At the DFT (r2SCAN) level, BaYSn3 in No. 63 shows a unscreened plasma energy of free electrons of 2.65 eV, a least unscreened plasma energy over polarisations of 1.96 eV, a lowest plasmon of 11.67 eV, a sunlight absorbed by an opaque piece of 52 %, a daylight through a 10 nm film of 30 % and a width of hyperbolic range of 0.00 eV.

At the DFT (r2SCAN) level, Th3Si2 in No. 127 shows a unscreened plasma energy of free electrons of 3.27 eV, a least unscreened plasma energy over polarisations of 2.73 eV, a lowest plasmon of 14.70 eV, a plasmonic quality −ε1/ε2 at 633 nm of 0.33, a sunlight absorbed by an opaque piece of 36 % and a daylight through a 10 nm film of 19 %.

At the DFT (r2SCAN) level, NbMnCoRu in No. 216 shows a unscreened plasma energy of free electrons of 2.73 eV, a lowest plasmon of 9.72 eV, a sunlight absorbed by an opaque piece of 43 %, a daylight through a 10 nm film of 14 % and a mean interband ε2 from 800 to 2500 nm of 36.

At the DFT (r2SCAN) level, Mg8Ag2Ga in No. 71 shows a unscreened plasma energy of free electrons of 5.71 eV, a least unscreened plasma energy over polarisations of 5.34 eV, a lowest plasmon of 10.82 eV, a plasmonic quality −ε1/ε2 at 633 nm of 0.69, a sunlight absorbed by an opaque piece of 25 % and a daylight through a 10 nm film of 14 %.

At the DFT (r2SCAN) level, Pd2CuAg5 in No. 55 shows a unscreened plasma energy of free electrons of 7.01 eV, a least unscreened plasma energy over polarisations of 6.87 eV, a plasmonic quality −ε1/ε2 at 633 nm of 0.82, a sunlight absorbed by an opaque piece of 31 %, a daylight through a 10 nm film of 38 % and a width of hyperbolic range of 0.00 eV.

According to DFT (r2SCAN), YIrPdGe2 in No. 119 has a unscreened plasma energy of free electrons of 3.60 eV, a least unscreened plasma energy over polarisations of 3.30 eV, a lowest plasmon of 15.34 eV, a sunlight absorbed by an opaque piece of 44 %, a daylight through a 10 nm film of 31 % and a width of hyperbolic range of 0.00 eV.

According to DFT (r2SCAN), Cu2HfAl in P63/mmc has a unscreened plasma energy of free electrons of 3.90 eV, a least unscreened plasma energy over polarisations of 3.77 eV, a lowest plasmon of 14.98 eV, a sunlight absorbed by an opaque piece of 49 %, a daylight through a 10 nm film of 22 % and a width of hyperbolic range of 0.00 eV.

According to DFT (r2SCAN), La3Ni3Sn in No. 176 has a unscreened plasma energy of free electrons of 2.83 eV, a least unscreened plasma energy over polarisations of 1.60 eV, a lowest plasmon of 11.27 eV, a plasmonic quality −ε1/ε2 at 633 nm of 0.09, a sunlight absorbed by an opaque piece of 42 % and a daylight through a 10 nm film of 21 %.

According to DFT (r2SCAN), Pd2AgSn8 in No. 12 has a unscreened plasma energy of free electrons of 4.76 eV, a least unscreened plasma energy over polarisations of 4.36 eV, a lowest plasmon of 12.61 eV, a plasmonic quality −ε1/ε2 at 633 nm of 0.72, a sunlight absorbed by an opaque piece of 27 % and a daylight through a 10 nm film of 17 %.

According to DFT (r2SCAN), LaScZn2In2 in No. 156 has a unscreened plasma energy of free electrons of 2.23 eV, a least unscreened plasma energy over polarisations of 1.19 eV, a lowest plasmon of 12.42 eV, a plasmonic quality −ε1/ε2 at 633 nm of 0.14, a sunlight absorbed by an opaque piece of 44 % and a daylight through a 10 nm film of 25 %.

At the DFT (r2SCAN) level, Sr2Pd4In3Sb in No. 115 shows a unscreened plasma energy of free electrons of 4.24 eV, a least unscreened plasma energy over polarisations of 2.64 eV, a lowest plasmon of 10.58 eV, a plasmonic quality −ε1/ε2 at 633 nm of 1.3, a sunlight absorbed by an opaque piece of 32 % and a daylight through a 10 nm film of 43 %.

According to DFT (r2SCAN), KTi6S8 in No. 147 has a unscreened plasma energy of free electrons of 2.15 eV, a least unscreened plasma energy over polarisations of 1.90 eV, a lowest plasmon of 8.40 eV, a plasmonic quality −ε1/ε2 at 633 nm of 0.03, a sunlight absorbed by an opaque piece of 53 % and a daylight through a 10 nm film of 49 %.